Computed values

transition-state theory on optB88-vdW//r2SCAN+rVV10 gives (cyclopentadienyl)tris(dimethylamido)hafnium adsorbed on a full inhibitor layer of 1-hexyne (bound by BuCCH → C6H9* + ½ H2; 6.1 per nm²) on clean Cu(111) (1.48 nm² supercell) (remark: not checked against measurements; with estimated vibrations) a lg(k_des/s⁻¹), molecular desorption, T = 150 °C of 12.6.
RPBE predicts that vacancy-mediated Au diffusion on the Co sublattice in fluorite-type CoSi₂ (path: the lowest for long-range travel) (remark: not checked against measurements) has a lowest principal component of the activation elastic dipole tensor, transition state minus the orientation average of the ground state (positive if the crystal expands) of 2.9 eV, an intermediate principal value of the saddle-point elastic dipole tensor relative to the orientation-averaged ground state (positive = expansive) of 5.0 eV and a largest principal value of the saddle-point elastic dipole tensor relative to the orientationally averaged ground-state dipole tensor (positive for lattice expansion) of 8.6 eV.
r2SCAN molecular dynamics predicts that one impact of a neutral 25 eV Ar atom on p(2×2)-reconstructed Si(100) (initially bare, buckled dimers) after an uptake of 10.2 Cl atoms nm⁻² (normal impact, in-plane distance from the aim point 1.95 Å for Cl (depth 1.1 Å) and 1.75 Å for Si (depth 4.3 Å), sample at 0 K, depths referenced to the topmost host atom, negative outward) (remark: one trajectory, not a mean) has an E_kin of the projectile at 39.2 fs of 18.79 eV, an E_kin of the projectile at 46.1 fs of 17.47 eV, an E_kin of the projectile at 68.2 fs of 4.83 eV, an E_kin of the projectile at 76.8 fs of 1.62 eV, an E_kin of the projectile at 233.4 fs of 0.40 eV and an E_kin of the projectile at 380.4 fs of 2.21 eV.
r2SCAN+rVV10 predicts that a Cl atom (bonded to 3 Ru of the surface; one of 3 alike) of the adsorbed product of the step MoCl3* → MoCl2* + Cl* (earlier: MoCl5 dissociates at its bond to Cl, then the fragment gives Cl to the face) on bare Ru(0001) (coverage 0.99 per nm²) (remark: the product may have lower forms) has a minimum Cl–Ru bond distance to the substrate of 2.44 angstrom, a max. Cl-Ru bond length (adsorbate-substrate) of 2.50 angstrom and a vertical distance above the highest heavy atom of the adsorbate-free surface of 1.9 angstrom.